{"compound": "RuRh3", "space_group": "I4/mmm", "method": "optPBE-vdW", "formation energy from the elements [eV per atom]": 0.02}
{"compound": "PdSb₂", "space_group": "Pnnm, no. 58", "system": "-2.4% [010] uniaxial strain", "method": "r2SCAN", "remark": "without LO-TO splitting", "top zone-centre optical mode [cm^-1]": 212}
{"compound": "CdZn₆O₇", "space_group": "R3m, no. 160", "method": "PET-OMAD-S (machine-learned potential)", "frequency of the lowest Γ-point optical mode (negative values denote imaginary frequencies) [cm^-1]": 32.22, "mean phonon thermal conductivity κph at a temperature of 300 K [W/mK]": 13.50, "κL perpendicular to c at 300 K [W/mK]": 16.38, "lattice thermal conductivity parallel to c (300 K) [W/mK]": 7.727, "mean phonon thermal conductivity κph at 300 K, excluding phonon-isotope scattering [W/mK]": 14.39}
{"compound": "Ca₂Co₃Au", "space_group": "R3̄m, no. 166", "method": "CHGNet 0.3.0 (machine-learned potential)", "volume [A^3/atom]": 17.2}
{"compound": "Sc₃Si₂", "space_group": "P4/mbm, no. 127", "method": "HSE06", "volume [A^3/atom]": 19.3}
{"compound": "Rb₂HfCl₂Br₄", "space_group": "C2/m, no. 12", "method": "HSE06", "calculated band gap [eV]": 4.40}
{"compound": "Au2ZnGeSe4", "space_group": "I-42m", "method": "LDA", "remark": "doubtful: it includes the strain energy of another functional's geometry", "formation energy from the elements [eV per atom]": -0.13}
{"compound": "Ge3Si", "space_group": "P-3m1", "method": "PET-OMat-S (machine-learned potential)", "volume [A^3/atom]": 22.9}